Simulation summary

Task: estimate the DFT-PBEsol result for Ca2Ru3CoB4 in P-4m2.
Answer: density of states within about 0.4 eV of the Fermi level 0.485 states/eV per atom

Q: What does DFT-r2SCAN give for Bi substituting for Ti in HfTi4N4 in I4/m (1 in 16)?
A: The substitution energy is 8.27 eV.